Relaxed structures from a DFT study of a Ge dangling bond (backed by three Ge) near the interface of SiO2 on Ge(001)

They can include metastable forms and reference structures, such as a clean host or a free molecule. Learned potentials proposed many of the starting structures, and made any amorphous part.

A reaction's end (Ge96H4O71Si30, charge +1, net moment 1 μB), relaxed in r2SCAN:
201
Lattice="11.3532 0 0 0 11.3532 0 -0.0758 -0.4005 28.642" pbc="T T T"
O 8.004 7.96 0.054
O 11.296 5.716 0.417
O 5.501 11.277 0.365
Ge 3.802 3.829 0.594
Ge 9.943 9.996 0.602
Ge 6.919 0.802 0.846
Ge 6.883 6.843 0.827
Ge 10.274 4.356 0.9
Ge 2.126 1.941 1.02
Ge 4.457 10.01 1.073
Ge 1.196 6.728 1.165
H 6.383 2.026 1.816
Ge 8.418 5.458 2.171
Ge 11.242 8.523 2.179
Ge 2.815 -0.03 2.346
Ge 0.101 2.7 2.256
Ge 8.552 11.09 2.298
Ge 2.794 5.346 2.367
Ge 5.605 8.298 2.352
Ge 5.21 2.996 2.488
Ge 9.888 1.353 3.622
Ge 9.812 7.019 3.58
Ge 6.994 4.173 3.712
Ge 4.117 6.92 3.721
Ge 7.058 9.731 3.733
Ge 1.326 9.864 3.657
Ge 1.32 4.114 3.845
Ge 4.198 1.259 3.877
Ge 8.424 2.717 5.089
Ge 11.215 5.608 5.102
Ge 2.714 8.402 5.099
Ge 11.266 11.264 5.103
Ge 2.749 2.695 5.244
Ge 5.601 5.588 5.165
Ge 8.473 8.351 5.156
Ge 5.661 11.184 5.184
Ge 9.826 4.165 6.518
Ge 1.31 6.988 6.543
Ge 4.164 9.782 6.537
Ge 9.882 9.813 6.537
Ge 1.31 1.284 6.59
Ge 7.059 1.288 6.562
Ge 4.2 4.139 6.581
Ge 7.022 6.979 6.576
Ge 5.619 2.705 7.988
Ge 11.254 2.749 7.955
Ge 8.427 5.549 7.991
Ge 2.753 5.564 7.966
Ge 5.589 8.386 7.973
Ge 11.279 8.405 7.997
Ge 2.753 11.211 7.976
Ge 8.463 11.219 7.978
Ge 4.179 1.278 9.385
Ge 9.866 1.317 9.364
Ge 1.343 4.135 9.387
Ge 7.027 4.131 9.41
Ge 4.182 6.969 9.385
Ge 9.848 6.975 9.407
Ge 1.342 9.822 9.415
Ge 7.007 9.808 9.373
Ge 5.596 -0.142 10.815
Ge 11.272 -0.072 10.809
Ge 2.761 2.696 10.816
Ge 8.455 2.698 10.808
Ge 5.594 5.548 10.817
Ge 11.29 5.553 10.82
Ge 2.785 8.4 10.803
Ge 8.41 8.405 10.82
Ge 7.037 1.266 12.202
Ge 4.2 4.102 12.22
Ge 9.889 4.091 12.219
Ge 1.374 6.996 12.198
Ge 6.988 6.985 12.244
Ge 9.81 9.89 12.191
Ge 1.342 1.299 12.271
Ge 4.181 9.804 12.254
Ge 11.288 8.502 13.518
Ge 5.641 2.657 13.627
Ge 2.795 5.545 13.607
Ge 8.44 5.517 13.575
Ge 2.742 -0.154 13.69
Ge 8.4 -0.105 13.721
Ge 11.283 2.701 13.73
Ge 5.565 8.389 13.72
Ge 9.914 6.996 14.817
Ge 7.08 4.071 15.011
Ge 4.177 1.279 15.052
Ge 1.33 4.231 15.076
Ge 4.13 6.963 15.124
Ge 1.339 9.765 15.118
Ge 9.838 1.288 15.175
Ge 6.969 9.804 15.154
Ge 0.365 6.195 16.226
Ge 3.04 3.019 16.316
Ge 5.493 5.316 16.35
Ge 8.693 8.473 16.284
Ge 2.228 7.867 16.379
Ge 8.791 3.08 16.458
Ge 11.017 10.927 16.516
Ge 5.529 -0.099 16.551
H 9.87 4.15 16.612
O 9.965 9.549 16.83
O 4.225 4.207 16.893
O 6.629 1.016 17.371
O 2.436 2.343 17.843
O 6.486 5.687 17.784
O 10.838 6.063 17.77
O 8.266 7.681 17.789
H 2.519 8.207 17.837
O 4.591 10.437 17.834
O 8.368 2.728 18.146
O 5.685 8.081 18.131
O -0.041 0.008 18.212
Si 6.934 7.091 18.471
Si 7.031 1.955 18.633
O 1.233 4.503 18.735
Si 5.174 9.387 18.935
O 5.865 2.998 18.987
Si 2.208 3.286 19.137
Si 0.132 5.594 19.178
O 8.966 10.631 19.315
Si 10.569 10.758 19.529
O 3.557 3.974 19.661
O 6.439 9.995 19.705
O 0.821 6.88 19.882
O 11.073 9.264 19.877
O 7.262 1.109 19.981
O 4.07 8.911 19.993
Si 5.063 3.763 20.141
O 10.374 4.922 20.119
O 7.27 7.026 20.071
Si 7.649 10.912 20.2
O 1.618 2.414 20.36
O 5.601 5.231 20.462
O 10.87 0.388 20.773
Si 0.504 8.199 20.768
O 9.553 2.633 21.22
Si 6.88 5.884 21.166
Si 9.568 4.248 21.338
O 8.058 4.793 21.296
O 1.865 8.896 21.307
Si 3.403 8.409 21.369
O 3.374 6.784 21.476
O 5.106 2.987 21.561
O 1.68 4.561 21.838
O 7.895 10.626 21.763
Si 10.453 1.46 21.901
Si 1.623 2.914 21.907
O 11.062 7.695 22.094
Si 2.672 5.705 22.473
O 0.366 2.188 22.586
O 4.185 9.075 22.622
O 10.305 4.622 22.736
O 6.475 6.392 22.661
O 2.888 2.445 22.779
Si 4.258 3.29 22.91
Si 8.197 0.058 23.144
O 9.682 0.673 23.086
O 3.878 4.853 23.157
O 7.184 1.3 23.346
O 4.861 0.153 23.532
O 1.766 6.591 23.482
Si 0.368 7.425 23.556
Si 4.35 10.025 23.922
O 5.125 2.739 24.136
Si 5.81 1.281 24.185
Si 9.915 5.181 24.195
O 8.326 5.366 24.16
Si 7.046 6.322 24.186
O 0.637 8.862 24.23
O 10.677 6.581 24.447
O 7.973 10.37 24.357
O 7.507 7.809 24.585
O 2.911 10.215 24.618
O 5.49 9.426 24.922
Si 7.09 9.263 25.13
Si 1.639 9.51 25.302
O 10.239 4.186 25.434
O 6.113 5.709 25.388
O 6.121 1.005 25.76
O 8.314 2.482 26.031
O 2.226 8.324 26.239
O 0.791 10.563 26.205
Si 9.208 3.722 26.591
Si 6.9 2.056 26.706
H 9.509 7.712 26.651
O 7.529 9.322 26.706
Si 6.527 4.976 26.792
O 6.029 3.427 26.869
O 8.16 4.939 26.956
Si 8.618 8.458 27.56
Si 2.44 8.325 27.832
Si 0.833 10.855 27.8
O 1.692 0.839 28.048
O 9.925 3.243 27.95
O 7.256 1.406 28.139
O 5.918 5.763 28.082
O 3.949 8.739 28.234
O 2.031 6.884 28.396
O 1.486 9.5 28.474
O 10.769 -0.35 28.571

A reaction's end (Ge96H4O71Si30, charge +1, net moment 1 μB), relaxed in r2SCAN:
201
Lattice="11.3532 0 0 0 11.3532 0 -0.0758 -0.4005 28.642" pbc="T T T"
O 11.345 5.688 0.374
O 5.64 11.214 0.371
Ge 9.834 10.114 0.616
Ge 6.931 6.861 0.799
Ge 10.274 4.372 0.876
Ge 6.702 1.11 1.038
Ge 3.657 3.691 1.038
Ge 4.509 10.037 1.036
Ge 2.01 1.845 1.09
Ge 1.144 6.79 1.142
Ge 8.434 5.465 2.162
Ge 11.17 8.577 2.15
Ge 0.057 2.729 2.294
Ge 5.65 8.327 2.321
Ge 8.445 11.261 2.268
Ge 5.467 2.725 2.362
Ge 2.717 5.46 2.429
Ge 2.856 11.288 2.368
Ge 9.82 7.023 3.576
Ge 1.331 9.835 3.639
Ge 9.898 1.321 3.651
Ge 7.029 4.11 3.657
Ge 4.189 6.936 3.713
Ge 7.096 9.771 3.709
Ge 4.226 1.266 3.871
Ge 1.322 4.112 3.872
Ge 8.46 2.714 5.096
Ge 5.639 5.536 5.123
Ge 11.223 5.618 5.115
Ge 2.745 8.393 5.085
Ge 8.48 8.36 5.141
Ge 11.3 11.245 5.105
Ge 2.777 2.692 5.244
Ge 5.672 11.177 5.182
Ge 9.84 4.167 6.527
Ge 1.338 6.988 6.539
Ge 7.037 6.96 6.543
Ge 4.178 9.78 6.535
Ge 9.898 9.804 6.532
Ge 1.336 1.276 6.585
Ge 7.077 1.284 6.554
Ge 4.225 4.135 6.575
Ge 11.275 2.743 7.95
Ge 5.64 2.7 7.986
Ge 2.776 5.559 7.962
Ge 8.441 5.554 7.989
Ge 5.604 8.368 7.953
Ge 11.299 8.402 7.994
Ge 2.771 11.206 7.978
Ge 8.48 11.214 7.971
Ge 4.199 1.272 9.383
Ge 9.882 1.312 9.358
Ge 1.363 4.129 9.381
Ge 7.044 4.129 9.407
Ge 4.199 6.966 9.381
Ge 9.867 6.972 9.405
Ge 1.356 9.819 9.415
Ge 7.022 9.794 9.359
Ge 11.285 -0.075 10.807
Ge 2.778 2.689 10.813
Ge 8.471 2.693 10.804
Ge 5.609 5.544 10.814
Ge 11.306 5.546 10.818
Ge 2.8 8.396 10.8
Ge 8.426 8.402 10.816
Ge 5.614 11.199 10.808
Ge 7.052 1.258 12.196
Ge 4.214 4.097 12.216
Ge 9.903 4.085 12.218
Ge 1.387 6.992 12.196
Ge 7.003 6.981 12.242
Ge 9.823 9.887 12.19
Ge 1.355 1.295 12.269
Ge 4.194 9.799 12.252
Ge 11.3 8.498 13.517
Ge 5.653 2.649 13.621
Ge 2.806 5.538 13.604
Ge 8.452 5.51 13.573
Ge 2.752 -0.16 13.69
Ge 8.412 -0.11 13.721
Ge 11.295 2.695 13.73
Ge 5.577 8.384 13.717
Ge 9.924 6.992 14.815
Ge 4.186 1.274 15.049
Ge 7.088 4.064 15.007
Ge 1.341 4.226 15.074
Ge 4.139 6.958 15.121
Ge 1.347 9.763 15.123
Ge 9.848 1.283 15.179
Ge 6.979 9.799 15.153
Ge 0.374 6.189 16.223
Ge 3.048 3.014 16.317
Ge 5.5 5.309 16.346
Ge 8.701 8.466 16.283
Ge 2.237 7.86 16.377
Ge 5.537 -0.104 16.549
Ge 8.795 3.074 16.46
Ge 11.022 10.923 16.527
H 9.874 4.145 16.61
O 9.97 9.544 16.833
O 4.231 4.204 16.896
O 6.632 1.014 17.367
O 2.438 2.336 17.841
O 6.494 5.684 17.777
O 10.841 6.055 17.762
O 8.274 7.675 17.788
H 2.529 8.196 17.836
O 4.597 10.432 17.832
O 8.366 2.726 18.149
O 5.694 8.079 18.128
O -0.048 0.001 18.226
Si 6.941 7.086 18.468
Si 7.028 1.952 18.633
O 1.233 4.495 18.731
Si 5.173 9.379 18.935
O 5.859 2.992 18.986
Si 2.203 3.276 19.137
Si 0.127 5.582 19.174
O 8.955 10.626 19.331
Si 10.559 10.746 19.541
O 3.551 3.957 19.672
O 6.429 9.988 19.719
O 0.811 6.867 19.884
O 11.056 9.248 19.88
O 7.252 1.106 19.982
O 4.059 8.897 19.979
Si 5.061 3.756 20.144
O 10.365 4.906 20.106
O 7.274 7.017 20.068
Si 7.637 10.912 20.213
O 1.6 2.409 20.358
O 5.594 5.23 20.449
O 10.866 0.368 20.791
Si 0.494 8.187 20.77
O 9.55 2.618 21.215
Si 6.875 5.872 21.159
Si 9.559 4.232 21.326
O 8.048 4.775 21.284
O 1.855 8.887 21.301
Si 3.395 8.404 21.361
O 3.366 6.779 21.477
O 5.116 2.991 21.57
O 1.672 4.556 21.84
O 7.875 10.638 21.779
Si 10.446 1.449 21.909
Si 1.615 2.909 21.905
O 11.055 7.681 22.098
Si 2.666 5.7 22.475
O 0.361 2.18 22.59
O 4.178 9.085 22.603
O 10.297 4.612 22.723
O 6.469 6.376 22.654
O 2.887 2.437 22.765
Si 4.256 3.284 22.914
O 9.669 0.674 23.099
Si 8.182 0.062 23.165
O 3.869 4.845 23.159
O 7.172 1.303 23.384
O 1.762 6.588 23.485
O 4.853 0.152 23.56
Si 0.357 7.41 23.562
Si 4.34 10.017 23.917
Si 5.797 1.28 24.224
O 5.105 2.734 24.151
Si 9.906 5.157 24.186
O 8.318 5.351 24.151
Si 7.044 6.315 24.177
O 0.611 8.849 24.24
O 10.673 6.553 24.449
O 7.957 10.367 24.372
O 7.514 7.804 24.559
O 2.895 10.195 24.606
O 5.474 9.396 24.907
Si 7.074 9.244 25.124
Si 1.621 9.505 25.299
O 10.223 4.147 25.414
O 6.116 5.718 25.389
O 6.094 1.009 25.802
O 8.295 2.451 26.06
O 2.199 8.323 26.247
O 0.79 10.576 26.2
Si 9.199 3.695 26.584
H 9.619 7.892 26.626
O 7.485 9.283 26.703
Si 6.879 2.055 26.756
Si 6.53 4.978 26.79
O 6.01 3.439 26.868
O 8.162 4.92 26.947
Si 8.635 8.501 27.545
Si 2.444 8.354 27.834
Si 0.816 10.86 27.795
O 9.941 3.234 27.94
O 1.686 0.844 28.065
O 5.931 5.765 28.088
O 7.225 1.457 28.205
H 3.933 3.648 28.246
O 3.952 8.801 28.192
O 2.079 6.913 28.432
O 1.468 9.511 28.477
O 10.757 -0.311 28.565
O 8.051 7.445 28.605

A reaction's end (Ge96H4O71Si30, charge +1, net moment 1 μB), relaxed in r2SCAN:
201
Lattice="11.3532 0 0 0 11.3532 0 -0.0758 -0.4005 28.642" pbc="T T T"
O 0.098 5.591 0.367
O 5.684 11.216 0.408
Ge 3.78 3.875 0.55
Ge 9.725 10.252 0.609
Ge 6.975 6.874 0.786
Ge 10.286 4.332 0.889
Ge 2.136 1.953 1.001
Ge 0.875 7.005 1.006
Ge 6.635 1.202 1.081
Ge 4.516 10.065 1.052
Ge 8.44 5.45 2.161
H 1.793 6.388 2.226
Ge 11.006 8.718 2.188
Ge 2.853 -0.01 2.331
Ge 8.399 0.02 2.307
Ge 0.124 2.692 2.264
Ge 5.333 2.848 2.309
Ge 5.678 8.338 2.305
Ge 2.996 5.209 2.511
Ge 7.019 4.079 3.638
Ge 9.8 7.013 3.59
Ge 1.361 9.853 3.608
Ge 9.938 1.348 3.668
Ge 4.257 6.933 3.733
Ge 7.109 9.788 3.708
Ge 4.235 1.289 3.851
Ge 1.342 4.075 3.882
Ge 8.472 2.718 5.096
Ge 5.691 5.527 5.143
Ge 11.253 5.62 5.1
Ge 2.76 8.382 5.062
Ge 11.322 11.237 5.105
Ge 8.479 8.367 5.152
Ge 5.675 11.188 5.165
Ge 2.79 2.666 5.264
Ge 7.087 1.282 6.55
Ge 9.851 4.179 6.519
Ge 1.356 6.988 6.533
Ge 4.184 9.785 6.519
Ge 9.913 9.803 6.532
Ge 1.345 1.261 6.604
Ge 4.241 4.131 6.574
Ge 7.057 6.963 6.568
Ge 11.28 2.745 7.947
Ge 5.652 2.696 7.986
Ge 2.789 5.556 7.959
Ge 8.464 5.556 8.001
Ge 5.604 8.372 7.952
Ge 11.313 8.398 7.992
Ge 2.783 11.195 7.987
Ge 8.49 11.213 7.969
Ge 4.212 1.268 9.385
Ge 9.891 1.311 9.358
Ge 1.373 4.126 9.38
Ge 7.058 4.125 9.406
Ge 4.207 6.963 9.382
Ge 9.886 6.972 9.413
Ge 1.367 9.811 9.421
Ge 7.03 9.792 9.358
Ge 11.294 -0.078 10.807
Ge 2.787 2.684 10.813
Ge 8.479 2.689 10.807
Ge 5.62 5.539 10.812
Ge 11.32 5.542 10.823
Ge 2.809 8.389 10.806
Ge 8.436 8.4 10.817
Ge 5.624 11.195 10.812
Ge 7.062 1.254 12.2
Ge 4.224 4.093 12.215
Ge 9.912 4.08 12.22
Ge 1.398 6.988 12.203
Ge 7.013 6.976 12.24
Ge 9.831 9.886 12.193
Ge 1.365 1.29 12.272
Ge 4.203 9.795 12.256
Ge 11.309 8.498 13.522
Ge 5.663 2.645 13.623
Ge 2.817 5.531 13.606
Ge 8.459 5.506 13.575
Ge 2.76 -0.164 13.697
Ge 8.419 -0.115 13.727
Ge 11.303 2.688 13.732
Ge 5.586 8.377 13.718
Ge 9.931 6.989 14.814
Ge 7.094 4.061 15.013
Ge 4.196 1.274 15.054
Ge 1.349 4.221 15.073
Ge 4.146 6.952 15.12
Ge 1.353 9.761 15.135
Ge 9.854 1.28 15.183
Ge 6.981 9.793 15.156
Ge 0.381 6.184 16.221
Ge 3.055 3.013 16.319
Ge 8.706 8.46 16.283
Ge 5.5 5.304 16.35
Ge 2.245 7.853 16.38
Ge 8.802 3.071 16.466
Ge 11.021 10.923 16.539
Ge 5.539 -0.111 16.556
H 9.88 4.14 16.626
O 9.967 9.544 16.836
O 4.23 4.205 16.913
O 6.645 0.992 17.38
O 2.434 2.329 17.837
O 6.49 5.689 17.779
O 10.848 6.049 17.761
O 8.285 7.663 17.787
H 2.541 8.179 17.84
O 4.59 10.434 17.838
O 5.713 8.099 18.122
O 11.274 0.004 18.243
O 8.37 2.719 18.153
Si 6.944 7.09 18.465
Si 7.037 1.939 18.64
O 1.273 4.517 18.717
Si 5.162 9.38 18.942
O 5.862 2.974 18.99
Si 2.197 3.265 19.134
Si 0.14 5.574 19.169
O 8.932 10.584 19.352
Si 10.536 10.729 19.554
O 3.55 3.895 19.716
O 6.39 10.001 19.761
O 0.805 6.858 19.893
O 11.055 9.236 19.88
O 7.268 1.102 19.993
O 4.039 8.866 19.964
O 10.386 4.868 20.09
O 7.266 7.022 20.067
Si 5.073 3.735 20.157
Si 7.622 10.902 20.237
O 1.537 2.412 20.335
O 5.593 5.22 20.432
O 10.835 0.341 20.814
Si 0.485 8.177 20.778
Si 6.873 5.865 21.145
O 9.54 2.605 21.22
Si 9.562 4.22 21.313
O 8.057 4.778 21.257
O 1.847 8.875 21.311
Si 3.385 8.388 21.357
O 3.357 6.763 21.482
O 5.164 2.993 21.594
O 1.656 4.544 21.84
O 7.86 10.638 21.804
Si 10.431 1.438 21.923
Si 1.598 2.897 21.887
O 11.043 7.671 22.103
Si 2.654 5.683 22.476
O 0.357 2.163 22.593
O 6.465 6.36 22.642
O 4.174 9.08 22.59
O 2.894 2.413 22.703
O 10.298 4.603 22.709
Si 4.252 3.266 22.909
O 9.649 0.683 23.123
Si 8.165 0.062 23.191
O 3.854 4.824 23.158
O 7.144 1.293 23.417
O 1.751 6.571 23.488
O 4.832 0.128 23.598
Si 0.343 7.389 23.566
Si 4.33 9.984 23.924
O 8.31 5.319 24.134
O 5.061 2.71 24.171
Si 9.899 5.131 24.176
Si 7.05 6.302 24.161
Si 5.769 1.265 24.258
O 0.594 8.822 24.257
O 7.949 10.361 24.397
O 10.661 6.528 24.451
O 7.542 7.788 24.53
O 2.891 10.134 24.628
O 5.472 9.347 24.893
Si 7.071 9.212 25.115
Si 1.6 9.475 25.318
O 10.218 4.115 25.399
O 6.119 5.724 25.379
O 6.071 1.009 25.836
O 8.286 2.434 26.073
O 0.772 10.559 26.203
O 2.154 8.294 26.291
Si 9.198 3.678 26.579
H 9.694 8.006 26.652
O 7.451 9.227 26.703
Si 6.866 2.061 26.777
Si 6.54 4.988 26.78
O 6.009 3.454 26.867
O 8.172 4.916 26.927
Si 8.643 8.528 27.553
Si 0.797 10.881 27.794
O 9.946 3.233 27.937
Si 2.442 8.395 27.866
O 1.687 0.847 28.034
O 5.962 5.801 28.072
O 7.213 1.484 28.234
O 3.947 8.861 28.187
O 10.729 -0.258 28.538
O 2.114 6.965 28.547
O 1.432 9.528 28.497
O 8.149 7.4 28.587
